Relaxed structures from a DFT study of Hg on Zn's site at the threading screw (c-type) dislocation in ZnO (P63mc)

They can include metastable forms and reference structures, such as a clean host or a free molecule. Learned potentials proposed many of the starting structures, and made any amorphous part.

The defect in the dipole's cell (HgO336Zn335, charge +1, net moment 1 μB), relaxed in r2SCAN:
672
Lattice="17.7143 -19.567 2.6031 20.9673 19.567 -2.603 0 0 10.4225" pbc="T T T"
O 27.648 12.134 -1.489
O 18.043 12.106 -1.365
O 24.442 12.144 -1.29
O 16.437 14.874 -1.315
O 21.229 12.134 -1.246
O 19.604 14.964 -1.11
O 22.828 14.96 -1.077
Zn 14.752 10.224 -1.048
Zn 16.39 7.469 -0.852
Zn 27.697 10.255 -0.917
Zn 26.069 7.461 -0.795
Zn 18.002 10.228 -0.775
Zn 16.373 12.97 -0.808
O 21.188 17.765 -0.783
Zn 19.606 7.434 -0.671
Zn 22.84 7.452 -0.654
Zn 21.224 10.248 -0.669
Zn 24.458 10.26 -0.718
Zn 26.088 13.051 -0.699
Zn 17.984 4.645 -0.59
Zn 24.46 4.655 -0.57
Zn 19.605 13.05 -0.613
Zn 22.842 13.051 -0.578
Zn 21.221 4.652 -0.497
Zn 17.956 15.824 -0.462
Zn 21.214 15.834 -0.359
O 35.599 1.859 -0.187
O 5.121 4.653 -0.098
Zn 1.866 0.901 0.13
Zn 5.107 0.892 0.112
O 8.298 4.775 0.091
Zn 14.593 -0.893 0.175
Zn 27.587 -0.879 0.23
Zn 8.307 0.847 0.196
Zn 37.295 0.892 0.201
O 9.762 2.127 0.176
O 32.271 1.813 0.321
O 34.054 4.651 0.28
Zn 34.032 0.826 0.417
O 9.992 7.463 0.422
Zn 16.349 -3.665 0.51
Zn 26.047 -3.691 0.521
Zn 6.724 3.665 0.51
O 11.452 -4.641 0.617
O 11.643 4.645 0.605
O 11.599 10.271 0.576
O 30.95 -4.671 0.744
Zn 30.808 -1.481 0.739
O 30.831 4.674 0.709
Zn 11.533 1.542 0.754
O 13.211 7.467 0.79
Zn 13.131 -3.586 0.855
Zn 9.823 3.922 0.93
Zn 8.28 6.58 0.861
O 29.242 7.463 0.91
O 14.806 10.278 0.932
Zn 27.604 -6.577 0.955
Zn 29.14 -3.935 1.027
Zn 32.514 3.694 1.027
O 8.276 -4.607 1.093
O 29.227 1.889 1.097
O 13.441 1.989 1.077
O 14.83 4.692 1.134
O 27.584 4.678 1.137
O 16.421 7.468 1.125
O 27.629 10.256 1.062
Zn 11.568 -6.491 1.244
O 9.952 -1.71 1.204
Zn 11.535 6.522 1.221
O 26.007 7.469 1.18
O 18.015 10.279 1.2
O 16.399 13.105 1.164
O 32.647 -2 1.271
O 19.605 7.438 1.306
O 22.81 7.456 1.325
O 21.21 10.278 1.309
O 24.416 10.289 1.26
O 26.033 13.099 1.283
Zn 9.952 -9.312 1.385
Zn 30.857 -6.555 1.356
O 5.092 -4.607 1.414
O 17.988 4.606 1.39
O 24.413 4.637 1.409
Zn 30.921 6.538 1.361
Zn 13.135 9.334 1.395
O 19.609 13.108 1.363
O 22.815 13.098 1.399
Zn 9.972 -3.686 1.51
O 21.204 4.618 1.482
Zn 29.302 9.334 1.538
O 17.98 15.92 1.511
Zn 8.35 -6.503 1.616
O 6.7 -1.807 1.588
O 26.04 1.834 1.567
Zn 29.282 3.813 1.57
Zn 14.73 12.133 1.58
O 21.198 15.9 1.617
Zn 30.92 1.135 1.658
O 16.354 1.763 1.652
O 19.592 1.8 1.728
O 22.837 1.807 1.73
Zn 13.144 3.822 1.654
Zn 14.75 6.58 1.655
Zn 27.671 6.566 1.699
Zn 16.362 9.342 1.715
Zn 32.447 -3.865 1.795
O 3.477 -1.805 1.764
O 35.626 -1.782 1.824
Zn 26.052 9.337 1.798
Zn 27.663 12.094 1.751
Zn 17.967 6.512 1.899
Zn 24.44 6.537 1.932
Zn 19.593 9.317 1.897
Zn 22.826 9.333 1.925
Zn 17.975 12.131 1.863
Zn 24.445 12.137 1.942
Zn 16.307 14.942 1.876
Zn 6.756 -3.737 2.011
O 21.202 -0.986 2.049
Zn 16.331 3.715 1.986
Zn 26.061 3.755 2.01
Zn 21.208 6.522 1.998
Zn 21.205 12.128 1.984
O 17.927 -1 2.067
O 24.456 -0.981 2.067
O 1.861 0.977 2.113
O 5.125 0.984 2.1
Zn 27.722 1.004 2.125
Zn 19.567 14.925 2.128
Zn 3.5 -3.732 2.191
O 14.562 -1.055 2.209
O 27.681 -0.961 2.235
O 8.351 1.015 2.197
O 37.28 0.977 2.183
Zn 19.578 3.727 2.162
Zn 22.824 3.732 2.165
Zn 22.82 14.919 2.154
O 19.586 -3.76 2.349
Zn 8.256 -0.923 2.28
Zn 11.055 -0.637 2.262
Zn 14.634 0.951 2.276
O 22.847 -3.756 2.367
O 30.732 -0.656 2.423
Zn 17.962 0.939 2.438
Zn 24.475 0.958 2.429
O 33.986 0.969 2.41
Zn 21.163 17.698 2.429
O 19.58 -14.92 2.463
O 21.213 -6.532 2.544
O 16.329 -3.759 2.488
O 26.107 -3.759 2.508
Zn 1.865 -0.953 2.524
Zn 5.114 -0.957 2.456
Zn 33.877 -1.045 2.517
Zn 21.212 0.944 2.459
O 6.749 3.756 2.5
O 16.315 -14.927 2.579
O 17.963 -12.138 2.648
O 21.21 -12.123 2.609
O 19.591 -9.33 2.64
O 17.972 -6.534 2.602
O 24.468 -6.532 2.646
Zn 37.275 -0.964 2.558
O 24.428 -12.072 2.726
O 22.826 -9.308 2.67
O 11.543 1.123 2.701
O 14.726 -12.119 2.842
O 16.358 -9.342 2.761
O 14.732 -6.573 2.813
O 13.081 -3.799 2.842
Zn 16.294 -1.811 2.838
Zn 19.569 -1.835 2.777
Zn 22.823 -1.829 2.791
Zn 3.497 1.825 2.828
O 8.349 6.57 2.837
O 26.084 -9.312 2.865
O 27.704 -6.504 2.934
Zn 26.044 -1.819 2.887
Zn 6.716 1.825 2.923
O 9.947 3.85 2.882
Zn 21.208 -15.888 3.013
O 13.112 -9.316 3.026
Zn 21.209 -4.626 3.045
O 29.324 -3.719 2.972
Zn 35.695 1.784 3.015
O 32.485 3.796 3.009
O 9.994 9.322 3.021
Zn 17.976 -15.887 3.053
O 11.49 -12.108 3.148
Zn 17.981 -4.625 3.108
Zn 24.445 -4.623 3.13
Zn 29.321 -1.769 3.145
Zn 5.103 4.636 3.122
Zn 19.601 -13.086 3.2
Zn 22.816 -13.08 3.238
Zn 19.603 -7.445 3.221
Zn 22.818 -7.427 3.248
O 11.495 -6.505 3.225
Zn 9.816 1.92 3.225
O 11.598 6.494 3.203
Zn 14.756 -15.909 3.257
Zn 16.377 -13.088 3.316
Zn 18 -10.276 3.309
Zn 21.21 -10.263 3.266
Zn 16.4 -7.46 3.348
O 30.929 -6.467 3.338
Zn 14.78 -4.672 3.31
O 30.868 6.534 3.341
Zn 24.412 -10.222 3.387
O 9.889 -9.306 3.363
Zn 26.032 -7.432 3.441
Zn 13.193 -1.935 3.402
Zn 8.253 4.684 3.397
O 13.205 9.289 3.374
Zn 14.779 -10.254 3.499
Zn 27.622 -4.605 3.456
O 9.764 -3.834 3.479
Zn 32.657 1.916 3.532
O 29.178 3.912 3.547
Zn 34.18 4.68 3.475
O 29.25 9.327 3.517
Zn 13.163 -13.056 3.576
Zn 27.643 -10.238 3.647
Zn 13.173 -7.442 3.648
O 8.251 -6.542 3.596
O 30.783 1.39 3.622
O 13.14 3.583 3.622
O 14.786 6.453 3.629
Zn 9.925 7.449 3.64
O 14.835 12.09 3.554
O 27.609 6.58 3.676
O 16.415 9.275 3.691
O 27.632 12.12 3.729
Zn 11.562 -10.246 3.805
Zn 29.249 -7.425 3.767
Zn 11.545 -4.616 3.815
O 32.496 -3.568 3.761
O 26.02 9.343 3.775
Zn 11.54 10.259 3.809
O 18.038 12.103 3.838
Zn 11.474 4.637 3.859
Zn 30.954 4.666 3.936
O 18.001 6.456 3.877
O 24.413 6.508 3.912
O 19.624 9.286 3.874
O 22.825 9.318 3.904
O 24.438 12.156 3.92
O 16.461 14.927 3.85
Zn 9.953 -7.445 4.013
Zn 30.821 -4.613 3.971
O 6.673 -3.644 4
O 11.344 -1.381 3.969
O 16.371 3.638 3.964
O 26.002 3.719 3.994
O 21.215 6.479 3.975
Zn 13.12 7.433 4.038
O 21.229 12.131 3.964
O 27.561 1.07 4.08
O 19.59 3.668 4.139
O 22.806 3.675 4.144
Zn 29.309 7.464 4.129
O 19.623 14.947 4.11
O 22.84 14.962 4.134
O 3.453 -3.668 4.17
Zn 14.753 10.221 4.166
O 8.168 -0.792 4.26
O 14.619 0.833 4.276
Zn 12.784 1.722 4.336
Zn 29.127 2.139 4.275
Zn 14.688 4.603 4.327
Zn 27.687 10.242 4.304
Zn 8.271 -4.756 4.375
Zn 9.551 -2.138 4.351
O 5.042 -0.877 4.435
O 17.942 0.882 4.415
O 21.194 0.887 4.439
O 24.426 0.884 4.414
Zn 27.613 4.771 4.391
Zn 16.348 7.419 4.354
Zn 26.033 7.496 4.424
Zn 17.981 10.223 4.424
Zn 16.377 13.02 4.359
O 21.222 17.763 4.412
O 1.818 -0.891 4.502
O 33.84 -0.898 4.508
O 37.229 -0.89 4.535
Zn 19.58 7.43 4.534
Zn 21.208 10.247 4.542
Zn 24.441 10.276 4.495
Zn 26.084 13.063 4.514
Zn 5.096 -4.646 4.64
Zn 17.936 4.629 4.624
Zn 24.411 4.687 4.645
Zn 22.813 7.464 4.56
Zn 19.6 13.035 4.596
Zn 22.837 13.055 4.633
Zn 21.19 4.652 4.712
Zn 17.983 15.816 4.743
O 16.355 -1.881 4.826
O 19.602 -1.881 4.759
O 22.862 -1.878 4.773
Zn 32.084 -1.876 4.798
Zn 16.247 1.847 4.783
O 3.499 1.87 4.81
Zn 21.228 15.836 4.843
Zn 6.666 -1.868 4.91
O 26.101 -1.918 4.864
Zn 35.554 -1.864 4.943
O 6.803 1.861 4.907
Zn 19.559 1.867 4.947
Zn 26.009 1.944 4.86
O 17.963 -15.823 5.033
O 21.214 -15.819 4.993
O 21.237 -4.651 5.026
Zn 3.451 -1.875 4.998
O 35.617 1.839 5.008
Zn 22.809 1.874 4.951
O 17.975 -4.652 5.088
O 24.515 -4.657 5.115
O 30.057 -1.942 5.125
O 5.144 4.641 5.105
O 14.72 -15.844 5.236
O 19.599 -13.042 5.178
O 22.84 -13.026 5.219
O 21.224 -10.238 5.246
O 19.606 -7.446 5.201
O 22.857 -7.432 5.228
O 10.131 1.879 5.156
O 16.351 -13.047 5.296
O 17.99 -10.263 5.287
O 16.387 -7.486 5.326
O 14.794 -4.771 5.29
Zn 17.985 -0.896 5.289
Zn 21.225 -0.905 5.279
Zn 24.484 -0.894 5.299
Hg 28.047 -0.754 5.262
Zn 1.874 0.899 5.342
Zn 5.138 0.893 5.328
O 24.467 -10.212 5.364
O 26.125 -7.423 5.418
O 27.834 -4.589 5.431
O 13.325 -2.123 5.377
Zn 14.786 -0.85 5.393
Zn 8.48 0.885 5.402
Zn 37.303 0.88 5.421
O 8.402 4.649 5.366
Zn 17.965 -17.745 5.472
O 14.738 -10.234 5.479
O 32.552 2.046 5.515
O 34.117 4.731 5.458
O 13.127 -13.008 5.553
O 13.105 -7.45 5.631
Zn 19.612 -3.682 5.581
Zn 22.858 -3.686 5.586
Zn 34.07 0.79 5.606
O 10.002 7.44 5.619
Zn 19.6 -14.942 5.694
O 29.352 -7.451 5.745
Zn 16.374 -3.665 5.7
Zn 6.739 3.66 5.74
Zn 16.383 -14.947 5.812
Zn 21.209 -12.117 5.841
O 11.504 -10.244 5.786
Zn 18.004 -6.481 5.829
Zn 21.221 -6.479 5.777
O 11.446 -4.636 5.813
Zn 26.097 -3.675 5.761
O 11.63 4.637 5.831
O 11.598 10.236 5.787
Zn 18.001 -12.137 5.882
Zn 19.608 -9.3 5.871
Zn 22.816 -9.285 5.907
Zn 24.452 -6.481 5.881
O 30.826 4.627 5.941
Zn 24.404 -12.085 5.971
Zn 16.411 -9.329 5.997
O 9.881 -7.45 5.996
O 31.062 -4.683 5.953
Zn 11.553 -1.538 5.959
O 13.199 7.432 6.014
Zn 14.801 -12.105 6.068
Zn 26.05 -9.286 6.091
Zn 14.82 -6.571 6.065
Zn 27.692 -6.456 6.133
Zn 13.27 -3.917 6.13
Zn 29.415 -3.59 6.138
Zn 9.953 3.583 6.073
Zn 8.329 6.491 6.055
O 29.239 7.47 6.113
O 14.812 10.229 6.142
Zn 30.886 1.609 6.227
Zn 13.176 -9.312 6.257
O 9.643 -1.985 6.293
O 29.03 1.937 6.279
Zn 32.621 3.871 6.317
O 14.808 4.604 6.299
O 16.408 7.423 6.33
O 27.648 10.291 6.283
O 16.464 12.977 6.338
Zn 11.58 -12.107 6.389
Zn 11.559 -6.512 6.428
O 8.257 -4.684 6.35
O 13.135 1.709 6.406
O 27.577 4.701 6.371
O 26.01 7.485 6.402
O 18.033 10.218 6.401
Zn 11.519 6.487 6.458
Zn 30.91 6.532 6.549
O 19.616 7.419 6.513
O 22.822 7.448 6.539
O 21.225 10.266 6.521
O 24.427 10.294 6.474
O 26.055 13.113 6.494
Zn 9.959 -9.317 6.594
Zn 30.874 -6.528 6.593
O 5.094 -4.595 6.62
O 17.99 4.605 6.606
O 24.427 4.618 6.625
Zn 13.136 9.302 6.604
O 19.631 13.084 6.577
O 22.835 13.097 6.612
Zn 13.114 3.685 6.717
O 21.215 4.611 6.692
Zn 29.311 9.342 6.748
O 18.029 15.909 6.734
O 32.582 -1.763 6.782
O 16.383 1.803 6.78
O 26.091 1.763 6.842
Zn 14.738 6.498 6.829
Zn 14.762 12.084 6.773
O 21.239 15.898 6.822
Zn 8.34 -6.572 6.865
Zn 9.947 -3.816 6.866
O 6.731 -1.76 6.883
O 35.738 -1.811 6.935
O 19.602 1.802 6.93
O 22.844 1.799 6.935
Zn 29.239 3.837 6.866
Zn 27.672 6.593 6.929
Zn 16.368 9.297 6.917
Zn 32.496 -3.771 6.956
O 3.492 -1.797 6.98
Zn 26.07 9.36 7.013
Zn 17.972 6.509 7.109
Zn 24.452 6.526 7.146
Zn 19.617 9.291 7.11
Zn 22.844 9.326 7.138
Zn 18.031 12.05 7.08
Zn 16.485 14.739 7.139
Zn 6.758 -3.713 7.211
Zn 16.331 3.732 7.208
Zn 26.07 3.722 7.217
Zn 21.219 6.513 7.209
Zn 21.235 12.115 7.197
Zn 24.472 12.144 7.153
O 17.969 -0.991 7.277
O 21.238 -0.987 7.262
O 24.528 -1.008 7.288
O 1.87 0.984 7.325
O 5.151 0.998 7.312
Zn 19.628 14.9 7.333
Zn 3.508 -3.725 7.408
O 14.743 -1.018 7.393
O 37.274 0.981 7.407
O 8.516 1.052 7.437
Zn 19.585 3.726 7.367
Zn 22.83 3.724 7.38
Zn 22.861 14.917 7.365
O 17.933 -17.701 7.456
O 27.935 -1.132 7.526
Zn 8.457 -0.955 7.503
Zn 12.025 0.645 7.466
Zn 14.829 0.92 7.478
Zn 27.722 0.884 7.502
O 19.606 -3.756 7.562
O 22.863 -3.765 7.568
Zn 24.46 0.933 7.639
Zn 17.973 0.95 7.634
O 33.999 1.005 7.616
O 19.59 -14.925 7.675
O 16.349 -3.759 7.691
O 26.12 -3.786 7.738
Zn 1.884 -0.947 7.736
Zn 5.128 -0.941 7.681
Zn 34.233 -0.939 7.723
Zn 31.423 -0.598 7.658
Zn 21.216 0.943 7.671
O 6.759 3.755 7.719
Zn 21.257 17.685 7.659
O 16.328 -14.928 7.793
O 21.221 -12.133 7.821
O 17.982 -6.537 7.809
O 21.222 -6.539 7.756
Zn 37.34 -0.962 7.766
O 17.972 -12.139 7.861
O 24.463 -12.126 7.946
O 19.599 -9.335 7.851
O 22.838 -9.33 7.884
O 24.469 -6.546 7.858
O 11.55 -1.12 7.902
O 14.752 -12.089 8.046
O 16.37 -9.334 7.974
O 14.752 -6.565 8.042
Zn 19.605 -1.832 7.993
Zn 22.862 -1.84 7.99
Zn 3.514 1.832 8.034
O 8.358 6.569 8.03
O 26.082 -9.344 8.067
O 27.708 -6.581 8.107
O 13.146 -3.85 8.082
O 29.388 -3.852 8.121
Zn 16.381 -1.828 8.112
Zn 26.132 -1.845 8.075
Zn 6.789 1.809 8.073
O 10.004 3.797 8.061
Zn 21.222 -15.89 8.222
O 13.114 -9.311 8.237
O 30.837 1.124 8.153
Zn 35.697 1.818 8.248
O 9.98 9.309 8.233
Zn 17.985 -15.891 8.265
Zn 18.003 -4.63 8.308
Zn 21.227 -4.631 8.255
Zn 24.448 -4.638 8.348
O 32.483 3.768 8.283
Zn 5.112 4.623 8.344
Zn 14.76 -15.917 8.445
Zn 19.608 -13.09 8.413
O 11.494 -12.106 8.372
Zn 19.611 -7.45 8.432
O 11.495 -6.49 8.411
Zn 13.277 -1.919 8.42
O 11.594 6.502 8.439
Zn 16.383 -13.088 8.526
Zn 22.826 -13.095 8.453
Zn 18.007 -10.279 8.524
Zn 21.215 -10.272 8.479
Zn 22.823 -7.446 8.459
Zn 8.309 4.671 8.534
O 30.849 6.506 8.529
Zn 24.423 -10.265 8.59
O 9.892 -9.285 8.576
Zn 16.419 -7.46 8.575
Zn 26.032 -7.463 8.637
O 30.935 -6.545 8.572
Zn 14.845 -4.677 8.596
Zn 27.662 -4.686 8.585
Zn 9.888 1.934 8.623
O 13.204 9.3 8.585
Zn 14.789 -10.233 8.717
Zn 29.253 -2.011 8.696
Zn 32.564 1.876 8.743
O 13.317 3.831 8.687
Zn 34.19 4.669 8.731
O 29.251 9.312 8.727
Zn 13.198 -13.003 8.8
Zn 13.173 -7.434 8.849
O 8.305 -6.45 8.84
O 9.951 -3.578 8.835
O 29.241 3.662 8.83
O 14.837 6.54 8.809
O 14.828 12.096 8.756
Zn 27.639 -10.267 8.854
O 32.672 -3.916 8.904
O 27.644 6.5 8.903
Zn 9.918 7.439 8.862
O 16.43 9.313 8.897
Zn 11.56 -10.236 9.02
Zn 29.241 -7.463 8.986
Zn 11.54 4.615 9.03
O 26.039 9.319 8.988
Zn 11.529 10.234 9.019
Zn 11.619 -4.631 9.066
O 18.02 6.47 9.09
O 24.436 6.483 9.123
O 19.636 9.288 9.089
O 22.836 9.31 9.116
Zn 9.973 -7.427 9.246
Zn 30.874 -4.678 9.176
O 6.716 -3.638 9.19
O 11.735 1.373 9.181
O 16.408 3.642 9.198
O 26.039 3.66 9.19
Zn 30.929 4.656 9.157
O 21.232 6.478 9.187
Zn 13.135 7.44 9.231
O 31.104 -1.476 9.277
O 19.621 3.668 9.346
O 3.493 -3.668 9.386
O 22.833 3.67 9.357
Zn 29.313 7.454 9.354
Zn 8.404 -4.599 9.542
O 8.475 -0.836 9.502
O 14.905 0.787 9.459
O 27.688 0.802 9.491
Zn 29.399 1.817 9.527
Zn 6.743 -7.419 9.56
Zn 10.322 -1.72 9.556
O 18.027 0.871 9.613
O 21.233 0.883 9.65
O 24.45 0.873 9.614
Zn 13.526 2.135 9.556
Zn 27.685 4.66 9.588
Zn 14.812 4.752 9.581
Zn 32.897 -2.226 9.748
O 1.89 -0.891 9.715
O 5.145 -0.886 9.658
O 37.35 -0.886 9.746
O 34.228 -0.83 9.694
Zn 5.152 -4.629 9.853
O 19.563 -1.882 9.974
O 22.819 -1.893 9.971
Zn 6.846 -1.848 10.013
O 3.483 1.876 10.016
Zn 26.095 1.874 10.013
O 16.269 -1.868 10.096
O 26.047 -1.906 10.061
O 6.733 1.878 10.062
Zn 16.411 1.864 10.101
O 17.962 -15.818 10.245
O 21.217 -15.813 10.202
O 21.205 -4.656 10.236
Zn 3.534 -1.871 10.204
Zn 19.616 1.873 10.169
Zn 22.847 1.872 10.171
O 24.457 -4.668 10.327
O 17.938 -4.649 10.292
Zn 35.776 -1.908 10.281
O 14.714 -15.827 10.431
O 19.589 -13.037 10.391
O 22.831 -13.04 10.431
O 19.58 -7.444 10.412
O 22.828 -7.443 10.437
O 12.938 -1.887 10.35
O 16.343 -13.04 10.507
O 17.968 -10.248 10.502
O 21.207 -10.242 10.457
Zn 17.937 -0.899 10.506
Zn 21.193 -0.909 10.488
Zn 24.418 -0.897 10.505
O 24.44 -10.24 10.567
O 26.056 -7.491 10.618
O 16.34 -7.446 10.551
O 27.648 -4.783 10.567
O 14.681 -4.653 10.566
Zn 17.971 -17.739 10.682
O 14.726 -10.234 10.694
O 29.052 -2.153 10.651
O 13.119 -13.026 10.777
O 13.086 -7.446 10.829
Zn 19.583 -3.685 10.791
Zn 22.819 -3.688 10.808
Zn 19.602 -14.939 10.905
Zn 16.381 -14.94 11.018
O 11.495 -10.249 10.998
O 29.314 -7.471 10.971
Zn 17.983 -6.475 11.047
Zn 21.2 -6.483 10.988
Zn 17.992 -12.126 11.092
Zn 21.206 -12.121 11.053
Zn 19.596 -9.299 11.084
Zn 22.805 -9.295 11.114
Zn 24.423 -6.493 11.087
Zn 24.404 -12.113 11.17
Zn 16.389 -9.301 11.208
O 9.888 -7.441 11.222
Zn 14.792 -12.103 11.287
Zn 26.018 -9.336 11.306
Zn 14.76 -6.491 11.261
Zn 13.165 -9.301 11.469
Zn 11.559 -12.116 11.591
O 17.932 -17.694 12.664
